Simulation summary

When Y2NS [P63/mmc] is calculated with DFT-PBEsol, the elastic constant C33 is 252.4 GPa, the elastic constant C44 is 98.49 GPa, the Poisson's ratio (Hill average) is 0.226, the longitudinal speed of sound in a polycrystal is 6.751 km/s, the transverse speed of sound in a polycrystal is 4.017 km/s and the elastic Debye temperature is 511.7 K. When α-B (at 5 gigapascals) is calculated with DFT-r2SCAN, the elastic constant C33 is 661.0 GPa, the elastic constant C44 is 225.7 GPa, the Poisson's ratio (Hill average) is 0.143, the longitudinal speed of sound in a polycrystal is 14.41 km/s, the transverse speed of sound in a polycrystal is 9.304 km/s and the elastic Debye temperature is 1584 K. In the lab, B (phase not stated) at ambient pressure shows a Poisson's ratio of 0.21 (fiber), a longitudinal speed of sound of 14.2 km/s (ceramic, ultrasonic velocity) and a transverse speed of sound of 9 km/s. In the lab, B (β-rhombohedral, R-3m) at ambient pressure shows a Debye temperature of 1300 K (0 K). When Cu2Au7 [P-31m] is calculated with DFT-HSE06, the elastic constant C33 is 201.0 GPa, the elastic constant C44 is 29.54 GPa, the highest zone-centre vibration of the computed cell is 164.6 cm⁻¹, the Poisson's ratio (Hill average) is 0.436, the longitudinal speed of sound in a polycrystal is 3.151 km/s and the transverse speed of sound in a polycrystal is 1.063 km/s. When ZrNb2Si2 [P4/mbm] is calculated with DFT-HSE06, the elastic constant C33 is 325.8 GPa, the elastic constant C44 is 133.0 GPa, the Poisson's ratio (Hill average) is 0.219, the longitudinal speed of sound in a polycrystal is 7.348 km/s, the transverse speed of sound in a polycrystal is 4.405 km/s and the elastic Debye temperature is 570.2 K.